{"formula": "gaseous Mo(EtCp)(CO)2(NO)", "case": "name: dicarbonyl(ethylcyclopentadienyl)(nitrosyl)molybdenum", "xc": "ωB97X-D3(BJ)", "C–Mo–N angle [deg]": 92, "EtCp-Mo-N angle [degrees]": 131}